Pb2ZrTiO6 (R3m) / MACE-MPA-0+D3(BJ) (machine-learned potential) / energy relative to the Pmm2 structure: -1.84 meV/atom